DFT results

splitting of CCH2CH2CCCHCHC* into CCH2CH2C* and CCHCHC* on the (111) face of iridium with preadsorbed oxygen at 5.8 × 10¹⁴ cm⁻², periodic surface cell of 1.03 square nanometres | optB88-vdW//rev-vdW-DF2 (remark: the same calculation in rev-vdW-DF2 missed its lab check on clean surfaces' barriers; the layer rearranges into a higher form than its reference, and a lower one may exist; the barrier may be too high, as the path starts above the reactants' lowest state) | energy barrier for the surface reaction from the adsorbed initial state 1.61 eV
elementary step H2* → 2H* on Mo(110) in the presence of 2.3 C6H6* per nm², periodic surface cell of 1.75 square nanometres | rev-vdW-DF2 (remark: this method missed its lab check on clean surfaces' barriers) | energy barrier for the surface reaction from the adsorbed initial state 0.04 eV | activation energy of the reverse reaction from the separately adsorbed products 0.98 eV | apparent activation energy relative to the gas-phase reactant -0.39 eV
reaction Ir(C2H4)(Cp)* → Ir(C2H4)* + (Cp)* on Si-terminated IrSi(011) (axes b < a < c) | rev-vdW-DF2 (remark: this method missed its lab check) | energy barrier for the surface reaction from the adsorbed initial state 0.36 eV
*AlH(N(CH3)2) → *Al(N(CH3)2) + *H step on tungsten (110) | r2SCAN+rVV10//rev-vdW-DF2 (remark: the same calculation in rev-vdW-DF2 missed its lab check) | energy barrier for the surface reaction from the adsorbed initial state 0.07 eV